DFT results

- amorphous In-Ga-Zn oxide (In:Ga:Zn = 1:2:1), O atom (bonded to 2 In and 2 Zn; 3.83 Å from the defect) at an O vacancy (charge +2; the missing O was bonded to 1 In and 2 Ga; nearest metals Ga at 2.1 Å, In at 2.4 Å, Ga at 2.5 Å, Ga at 3.2 Å and Ga at 3.4 Å): LAK on r2SCAN geometries (remark: such values missed their lab check; a learned potential made the glass) quadrupole coupling C_Q of ¹⁷O -2.16 MHz
- Hf2Si (#140), structure optimized with r2SCAN: HSE06 + Boltzmann transport with a constant mean free path (remark: the same calculation in r2SCAN missed its lab check; so anisotropic that a polycrystal's value can lie far from the mean) apparent carrier density from the size of the mean Hall coefficient at 295 K 1.30 ×10²² cm⁻³, Hall mobility at 295 K per nm of mean free path 2.22 cm²/(V s)